DFT results

| Compound | Method | Se-Si bond distance to the departing ligand in the reactant complex [angstrom] | Total Wiberg-Mayer bond order to the leaving ligand | Reciprocal of the compliance constant of the bond that breaks [N/m] | Σq_Bader over the atoms of the leaving ligand, reactant state [e] | De to unrelaxed fragments [kJ/mol] |
|---|---|---|---|---|---|---|
| gas-phase reaction Se(SiH3)Cl → SeCl + SiH3 | PBE0-D3(BJ) | 2.283 | 0.98 | 195 | 0.64 | 309 |